First-principles data

We ran r²SCAN on cubic V3Re (Fm-3m, no. 225) (element: N) and found that its calculated bandgap of the N-filled structure is 0.00 eV.